DFT results

We ran MS2 on trigonal VHfS3Se [P3m1, #156] and found that its density of states within about 0.2 eV of the Fermi energy is 0.237 states/eV per atom, its spin polarisation of the electronic states near the Fermi level is 84.40 % and its largest single-site spin moment (m_max) is 1.325 μB.

We ran LDA on tetragonal ordered Ta2.5Nb0.5C2 [P4/m, #83] (pressure: 6 GPa) and found that its density of states within about 0.2 eV of the Fermi energy is 0.415 states/eV per atom.

When WPd2 [Immm] (on the lattice of NbPd2) is calculated with PBEsol, the density of states within about 0.2 eV of the Fermi energy is 0.579 states/eV per atom and the ⟨vF⟩ is 4.787 10⁵ m/s.

We ran SOGGA on tetragonal CaCuO2 [P4/mmm, #123] (biaxially strained by +3% in the (100) plane) and found that its density of states within about 0.2 eV of the Fermi energy is 0.179 states/eV per atom, its ⟨vF⟩ is 6.630 10⁵ m/s, its E(ε) − E(0) is 13.32 meV per atom and its average in-plane normal stress (+ tensile, − compressive) is 6.140 GPa.